Calculated properties

At the LDA on rescaled PBEsol geometries level, the B step (close-packed, with a triangular microfacet) on the N-ended (111) surface of TiN (Fm-3m) (unreconstructed, one layer high) (remark: the same calculation in r2SCAN+rVV10 missed its lab check; may include a rearrangement that the flat terrace's cell can't make; the unreconstructed terrace may be unstable against steps) shows a line energy of an isolated step (extrapolated from terraces 6.0 to 13.8 Å wide) of -276.7 meV/Å.